m-HfO2, Ti replacing Hf complexed with Mg replacing Hf, charge -1, spin 1/2, about C1 symmetry, nucleus: Hf with 7 O at 2.03 to 2.23 Å, 2.17 Å from the atom with the most spin by HSE06 hybrid DFT (remark: this charge is never the stable one; the isotropic part lacks core polarization) → Hf-177 isotropic HFCC -18.8 MHz, dipolar ¹⁷⁷Hf hyperfine coupling constant T (A∥ = a_iso + 2T) -0.83 MHz